First-principles data

1. BaCaZnAu₂ [I4̄m2]: PBEsol density of states within about 0.2 eV of the Fermi level 0.603 states/eV per atom, shear modulus (Hill average) 12.22 GPa, Young's modulus (Hill average) 33.87 GPa, elastic constant C11 60.71 GPa, elastic constant C12 47.42 GPa, elastic constant C13 38.34 GPa
2. Zr₂Zn₃Al [Pmm2]: SG4 density of states within about 0.2 eV of the Fermi level 0.539 states/eV per atom
3. TaRe₃ [P4/nmm]: r²SCAN density of states within about 0.2 eV of the Fermi level 0.690 states/eV per atom
4. Al₂BiPTe₄ [P2/m]: r²SCAN density of states within about 0.2 eV of the Fermi level 0.415 states/eV per atom
5. CuNiO₂ [C2/m], -1% biaxial strain in the (001) plane: N12 density of states within about 0.2 eV of the Fermi level 0.332 states/eV per atom, mean Fermi velocity 2.456 10⁵ m/s, spin polarisation near the Fermi level 89.49 %, largest spin moment on one atom 1.029 μB, energy relative to the unstrained cell 0.941 meV/atom, mean in-plane stress, positive in tension -2.571 GPa
6. TaVTi₄Ga₂ [I4/mmm]: PBEsol density of states within about 0.2 eV of the Fermi level 1.241 states/eV per atom, spin polarisation near the Fermi level -8.98 %, largest spin moment on one atom 0.832 μB
7. CaSrGaSi [Amm2]: r²SCAN density of states within about 0.2 eV of the Fermi level 0.325 states/eV per atom, Drude plasma energy (mean over directions) 2.376 eV, resistivity times mean free path, ρλ (mean over directions) 39.90 10⁻¹⁶ Ω m²
8. Zr2AuZn [P4/mmm]: HSE06 density of states within about 0.2 eV of the Fermi level 0.760 states/eV per atom, mean Fermi velocity 4.074 10⁵ m/s
9. Y₄Hg₃Zn [P4/mmm], at 8 GPa: r²SCAN density of states within about 0.2 eV of the Fermi level 0.774 states/eV per atom
10. CrB-type YGe, +0.8% biaxial strain in the (001) plane: LDA density of states within about 0.2 eV of the Fermi level 0.479 states/eV per atom, mean Fermi velocity 4.682 10⁵ m/s, energy relative to the unstrained cell 1.382 meV/atom, mean in-plane stress, positive in tension 1.528 GPa
11. Ba₂SrIn [P4/mmm]: PBEsol+D3(BJ)+SOC density of states within about 0.2 eV of the Fermi level 0.993 states/eV per atom, mean Fermi velocity 2.699 10⁵ m/s
12. Pd₂Si [P4/nmm]: optB86b-vdW density of states within about 0.2 eV of the Fermi level 0.145 states/eV per atom, energy relative to the P-62m structure 69.19 meV/atom